First-principles data

At the r2SCAN+rVV10 level, one CH4 molecule in amorphous SiO2 of ordinary density, built by bond switching (at one cell's bottleneck, in a ring of 7 Si and 7 O atoms, centred 2.23 Å from the nearest atom of the undisturbed glass, closest contact H to O 1.95 Å, at the transition state) (remark: the glass is a bond-switching model) shows a harmonic vibrational frequency of the guest's 7th highest mode with the glass atoms frozen of 1370 cm⁻¹, a harmonic vibrational frequency of the guest's 8th highest mode with the glass atoms frozen of 1350 cm⁻¹, a harmonic vibrational frequency of the guest's 9th highest mode with the glass atoms frozen of 1320 cm⁻¹, a harmonic vibrational frequency of the guest's 10th highest mode with the glass atoms frozen of 550 cm⁻¹, a harmonic vibrational frequency of the guest's 11th highest mode with the glass atoms frozen of 400 cm⁻¹ and a harmonic vibrational frequency of the guest's 12th highest mode with the glass atoms frozen of 350 cm⁻¹.